{"compound": "a-Si₃N₄ slab terminated by NH₂ (4.3 nm⁻²) and NH (4.3 nm⁻²)", "system": "reaction [C5H7O2]* + HfI4 → I* + [C5H7O2]HfI3 at a full inhibitor layer of acetylacetone (enol) (bound by Hacac + NH2* → C5H7O2* + NH3; 3.4 per nm²), slab cell with a surface area of 1.16 nm²", "method": "r²SCAN+rVV10", "remark": "one patch of a glass that a learned potential made; the slab has a lower form", "Bader charge of the reacting Si atom at the transition state [e]": 2.98, "Bader charge of the reacting O atom at the transition state [e]": -1.24, "Bader charge of the reacting Hf atom at the transition state [e]": 2.29, "Bader charge of the reacting I atom at the transition state [e]": -0.55}
{"compound": "hydroxylated low-cristobalite SiO₂(101) with 4.9 non-geminal silanols per nm²", "system": "etch step (*O)3Si(OH) + H2O(g) + H2O(g) → (*O)2Si(OH)2 + *OH + H2O(g) (H2O breaking the Si-O back bond, with a second H2O as the proton's relay), A = 1.63 nm² per surface cell", "method": "r²SCAN+rVV10", "Bader charge of the reacting Si atom at the transition state [e]": 3.35}